Computed values

AgAlS2 (P3m1), -2.4% biaxial strain in the (11-20) plane, other dimensions held by HSE06+BSE → BSE refractive index at 589 nm 2.975; vs expt.: unstrained AgAlS2 (chalcopyrite, I-42d): refractive index 2.3
tetragonal SiS2 by HSE06+BSE → BSE refractive index at 589 nm 2.459
post-perovskite MgGeO3 (Cmcm) by HSE06+BSE → BSE refractive index at 589 nm 1.992; vs expt.: MgGeO3 (phase not stated): refractive index 1.741 (at 589 nm, least principal value)
AlScN2 (Pmc21, No. 26), under uniaxial strain of -0.75% in the [010] direction by HSE06+BSE → BSE refractive index at 589 nm 2.488
HfAg3NaSe4 (P-43m, No. 215) by G0W0+BSE → BSE refractive index at 589 nm 2.539
Sr2SiO4 (I4/mmm, No. 139) by HSE06+BSE → BSE refractive index at 589 nm 1.938; vs expt.: Sr2SiO4 (phase not stated): refractive index 1.727 (at 589 nm, least principal value)
SnSi3O8 (C2/m) by HSE06+BSE → BSE refractive index at 589 nm 1.855
AlGa2N3 (I-4m2, No. 119), -0.75% biaxial strain parallel to (110) by HSE06+BSE → BSE refractive index at 589 nm 2.356